Computed values

[r2SCAN molecular dynamics] uncovered Mo(110) substrate, recoil ejection of Mo from the surface, kick along the outward normal to the Mo atom, which has 10 Mo-Mo bonds to the surface and is outermost, 0.84 nm² cell at 0 K (remark: not checked against measurements): outward kinetic energy of escaped molybdenum (estimated, 8.041 eV recoil) = 0.37 eV, outward kinetic energy of escaped molybdenum (estimated, 10.6 eV recoil) = 2.96 eV